First-principles data

crystal	case	method	remark	result
hydroxylated monoclinic HfO2(-111), with 2.3 terminal OH and 2.3 bridging OH per nm²	C atom (bonded to H and 2 C; one of 5 alike) of intact adsorbed benzaldehyde, coverage 0.76 per nm²	PBEsol ΔSCF on r2SCAN+rVV10 geometries	not checked against measurements	core-level C 1s binding-energy shift (relative to C bonded to H and 2 C in gaseous benzaldehyde, 1.39 and 1.39 Å from its heavy neighbours) -0.17 eV
(101)-oriented α-cristobalite SiO2 with a single-silanol surface concentration of 4.9 × 10¹⁴ cm⁻²	C atom (in C2F4; bonded to 2 F and C, and to Si of the surface) of reacted C2F4 (turned into C2HF4O (with OH from the slab, on Si)), areal coverage of 0.61 per square nanometer	r2SCAN ΔSCF on r2SCAN+rVV10 geometries	not checked against measurements; other products may be lower	ΔBE(C 1s) vs. C bonded to 2 F and C in C2F4(g) -1.56 eV; C 1s chemical shift in the initial-state approximation, referenced to carbon bonded to 2 F and one C in the free C2F4 molecule -0.38 eV; C 1s final-state shift vs. C with 2 F and one C as nearest neighbors in C2F4 vapor -1.18 eV
1 ML H(fcc)/Ru(0001)	C atom (bonded to O, and to Ru of the surface) of intact adsorbed CO, areal coverage of 0.99 per square nanometer	PBEsol ΔSCF on r2SCAN+rVV10 geometries	not checked against measurements	C 1s XPS chemical shift referenced to C bonded to O in the free CO molecule after addition of the adsorbate-free surface's work function -5.29 eV
4H-SiC with SiO2 films on its polar faces	added C atom (bonded to 4 Si at 1.80 to 1.93 Å; 5.9 Å into the 4H-SiC from the interface at the C face (000-1) of 4H-SiC) at interstitial C (charge -2; 5.9 Å into the 4H-SiC from the interface at the C face (000-1) of 4H-SiC) in a stack	HSE06 ΔSCF	atoms' shifts narrowly missed their lab check; one small model of the interface; includes a wider rearrangement of the stack; atoms move off their sites	C 1s core-level shift relative to the mean binding energy inside defect-free 4H-SiC -1.52 eV
O(2×1)/Mo(110) with threefold-hollow adsorption at θ_O = 0.5	C atom (bonded to 3 H and C) of intact adsorbed BuNH2, areal coverage of 0.89 per square nanometer	r2SCAN ΔSCF on r2SCAN+rVV10 geometries	not checked against measurements; the hole is probably overscreened in this small cell	core-level C 1s binding-energy shift (relative to C bonded to 3 H and C in gaseous BuNH2, after adding the adsorbate-free surface's work function) -0.71 eV; final-state (screening) part of the C 1s shift (relative to C bonded to 3 H and C in gaseous BuNH2, after adding the adsorbate-free surface's work function) -1.65 eV
amorphous Al2O3 with 7.2 OH groups/nm²	C atom (bonded to 3 H and C) of intact adsorbed EtSH, areal coverage of 0.90 per square nanometer	HSE06 ΔSCF on r2SCAN+rVV10 geometries	not checked against measurements; one small patch, and a learned potential made the glass; the surface is metastable, as it has a lower form	C 1s binding energy shift relative to C bonded to 3 H and C in gas-phase ethanethiol -0.63 eV
hydroxylated (0001) surface of wurtzite ZnO with 5.6 bridging OH groups per nm²	C atom (in C2H5S; bonded to 2 H, C and S) of reacted EtSH (split into C2H5S (on Zn) and H (on O)), areal coverage of 0.92 per square nanometer	PBEsol ΔSCF on r2SCAN+rVV10 geometries	not checked against measurements; the slab has an unscreened polarization field; other products may be lower	core-level C 1s binding-energy shift (relative to C bonded to 2 H, C and S in gaseous EtSH) -2.71 eV
Ir(111), with a quarter layer of O in fcc hollows (2×2)	C atom (bonded to 3 H and N; one of 8 alike) of intact adsorbed Ti(NMe2)4, coverage 0.98 per nm²	PBEsol ΔSCF on r2SCAN+rVV10 geometries	not checked against measurements; partly dissociated, with a bond stretched by over 18%	XPS chemical shift of C 1s relative to carbon bonded to 3 H and N in gaseous tetrakis(dimethylamido)titanium, corrected by adding the adsorbate-free substrate's work function -0.47 eV